LDA gives δ-molybdenum mononitride (P63mc, No. 186) an electronic density of states near the Fermi level (within about 0.4 eV) of 0.395 states/eV per atom.
r²SCAN+D3(BJ) predicts that Ga substituting for Si (site 2 of 2) in MgHgSi2As4 (I-4) (1 in 16) has a calculated largest spacing between adjacent energy levels near the Fermi level of 1.182 eV and a calculated highest occupied to lowest unoccupied eigenvalue gap of 0.000 eV.